First-principles data

formula, space group, method, calculated band gap Eg [eV]
LuOs2Si2, No. 139, DFT-HSE06, 0.0